Computed values

Li2AgAs (Cmcm) by r2SCAN+rVV10 => formation energy -0.50 eV/atom
Sc5Ta2C6Br (R-3m) by r2SCAN => formation energy -0.89 eV/atom
KYNb3Cl13 (P3) by r2SCAN+rVV10 => formation energy -1.96 eV/atom
ordered BSe0.5S0.5 (R3m) by HSEsol => formation energy -0.34 eV/atom
Sr4HfTi2O10 (P21) by HSE06 => formation energy -3.27 eV/atom
RhSbS (Pca21) by r2SCAN+rVV10 => formation energy -0.69 eV/atom
Sb5Se5S2 (C2/m) by r2SCAN+rVV10 => formation energy -0.20 eV/atom
SrHfTeO6 (P312) by r2SCAN => formation energy -2.59 eV/atom